{"compound": "tetragonal Al2Se3", "space_group": "I41md, #109", "system": "neutral V(Al) defect, 30-atom simulation cell, Al-rich chemical potentials", "method": "HSE06", "remark": "doubtful: it includes the strain energy of another functional's geometry", "defect formation energy [eV]": 3.93}
{"compound": "tetragonal AlGaPAs", "space_group": "I-4m2, #119", "method": "MACE-MPA-0 (machine-learned potential)", "shear modulus (VRH average) [GPa]": 42.01, "Hill-averaged Young's modulus [GPa]": 108.8, "ν_VRH": 0.295, "polycrystalline longitudinal elastic wave velocity vl [km s⁻¹]": 5.502, "polycrystalline transverse sound velocity [km s⁻¹]": 2.964, "Debye temperature from elastic constants [K]": 378.8}
{"compound": "orthorhombic Zn4Se3Te", "space_group": "Amm2, #38", "system": "neutral V(Zn) defect (next to 2 Se and 2 Te), supercell size: 32 atoms", "method": "r²SCAN", "computed max. energy gap near EF [eV]": 1.212, "computed gap between the highest occupied and lowest unoccupied levels [eV]": 0.000}
{"compound": "YNbN2", "space_group": "P63/mmc", "system": "(11-20) surface, 7.9 Å film", "method": "PET-OMat-S (machine-learned potential)", "surface energy per unit area [J/m2]": 2.05}
{"compound": "monoclinic MnSn2O2Cl2", "space_group": "C2/m, #12", "system": "isolated sheet, 1L nanosheet", "method": "r²SCAN", "remark": "not the ground state", "E_vac − E_VBM [eV]": 5.35}
{"compound": "HfNi2Si2", "space_group": "I4/mmm", "system": "Sb substituting for Ni, 1 in 10", "method": "HSE06", "near-Fermi-level density of states (DOS, window half-width ≈ 0.4 eV) [states/eV per atom]": 0.256}
{"compound": "rhombohedral Ba2Pt2Al", "space_group": "R-3m, #166", "method": "HSE06", "near-Fermi-level density of states (DOS, window half-width ≈ 0.2 eV) [states/eV per atom]": 0.580}
{"compound": "Ti3Mo", "space_group": "Fm-3m", "method": "r²SCAN", "remark": "doubtful", "ρ_calc [g/cm3]": 6.005, "mean distance to the closest neighbouring atom [Å]": 2.781, "lattice parameter along the a axis [Å]": 6.423, "average distance from Mo to its 8 nearest neighbors [Å]": 2.781, "average distance from Ti to its 8 nearest neighbors [Å]": 2.781}
{"compound": "GeS2", "space_group": "Pc", "system": "Br substituting for S (site 7 of 12), 1 in 24", "method": "r²SCAN", "largest local magnetic moment (spin contribution) [μB]": 0.266}
{"compound": "quadruple perovskite CaMn3V4O12", "method": "r²SCAN", "near-Fermi-level density of states (DOS, window half-width ≈ 0.4 eV) [states/eV per atom]": 0.342, "spin polarization near the Fermi level [%]": 99.96, "largest local magnetic moment (spin contribution) [μB]": 3.739}
{"compound": "tetragonal Mn3Co4Ga", "space_group": "I4/mmm, #139", "system": "(1 0 0) facet, 6.0 Å thick", "method": "PBEsol", "work function Φ [eV]": 4.83}
{"compound": "cubic IrPt7", "space_group": "Fm-3m, #225", "system": "neutral Ir(Pt) defect (next to 2 Ir and 10 Pt), supercell size: 32 atoms", "method": "HISS", "near-Fermi-level density of states (DOS, window half-width ≈ 0.4 eV) [states/eV per atom]": 1.060}
{"compound": "orthorhombic Ga2Al3As3Sb2", "space_group": "Imm2, #44", "method": "r²SCAN+rVV10+SOC", "remark": "doubtful: it includes the strain energy of another functional's geometry", "formation energy [eV/atom]": -0.37}
{"compound": "tetragonal Ti2WNi", "space_group": "P4/mmm, #123", "system": "(1 1 0) facet, 8.8 Å thick", "method": "EAM (force field)", "surface energy per unit area [J/m2]": 1.79}
{"compound": "gamma-Ti3O5", "system": "Be(O) defect (site 1 of 3), 1 out of 20", "method": "r²SCAN", "energy of substitution [eV]": 6.29}
{"compound": "orthorhombic YZr5In6", "space_group": "Immm, #71", "system": "(0 0 1) facet, 20.0 Å thick", "method": "optPBE-vdW", "remark": "doubtful: it includes the strain energy of another functional's geometry", "surface energy per unit area [J/m2]": 1.32}